DFT results

Formula	Space group	Case	Method	Remark	Result
CaCo$_{2}$Si$_{2}$O$_{8}$	#1	-	r2SCAN	-	largest on-site spin moment 3.020 Bohr magnetons
ZnHgTe$_{2}$	#160	under biaxial strain of +2% in the (0001) plane, other dimensions fixed	PBE	-	strain energy per atom 6.148 meV/atom; average in-plane stress (tensile positive) 1.624 GPa
In2Ga2SbBi3	Pm	-2.4% biaxial strain in the (001) plane	WC	doubtful	density of states within about 0.2 eV of the Fermi energy 0.335 states/eV per atom
Ta2Nb2AsP3	C2	+2% uniaxial strain along [100]	r2SCAN	doubtful	density of states within about 0.2 eV of the Fermi energy 0.091 states/eV per atom
SnSi$_{5}$	#156	-	LDA	without LO-TO splitting	maximum zone-center phonon frequency (no LO-TO splitting) 488 cm-1
C54 TiSi2	Fddd	+1% biaxial strain in the (001) plane	WC	-	density of states within about 0.2 eV of the Fermi energy 0.372 states/eV per atom
ScInGaN$_{3}$	#156	-	PBEsol	-	formation enthalpy -0.7 eV atom⁻¹
BiAs	R3m	-	PBEsol	-	lowest q = 0 optical phonon frequency ν$_{opt}$ (minus sign if imaginary) 95.11 cm-1
Mg3FeSi2O8	Pmc21	+2% biaxial strain in the (001) plane	PBEsol	-	net magnetization 0.3 μB per atom
MgAl$_{2}$PbO$_{6}$	#123	-	MACE-MPA-0 (machine-learned potential)	-	elastic tensor component C$_{11}$ 215.0 GPa; elastic tensor component C$_{12}$ 106.5 GPa; elastic tensor component C$_{13}$ 102.2 GPa; elastic tensor component C$_{33}$ 210.4 GPa; elastic tensor component C$_{44}$ -372.0 GPa
LaYTaNbO$_{8}$	#3	-	HSE06@PBE	-	calculated minimum direct band gap 5.719 eV
CoPdNiSi6	Imm2	-	PBEsol	-	density of states within about 0.2 eV of the Fermi energy 0.171 states/eV per atom